Simulation summary

Q: What does RPBE give for Ag at the (11-24)[1-100] symmetric tilt grain boundary in hcp Ru (1.55 solute atoms per nm²) (remark: the same calculation in r2SCAN missed its lab check)?
A: The min. E_seg, E(most stable segregation site) − E(most stable site in bulk Ru) is -1.19 eV.